Task: estimate the r2SCAN+U+rVV10 result for monoclinic VPbRbBr$_{6}$ (C2, no. 5).
Answer: b-axis electron effective mass 10 m_e and effective electron mass at 4° to the a* axis 22 m_e